DFT results

With MS-B86bl, we obtain for Ti2SiC [#123] (remark: doubtful: the cell and its end members may not have kept one structure) a ΔH_mix relative to TiC (Fm-3m) and TiSi (Fm-3m) of 438.6 meV/atom.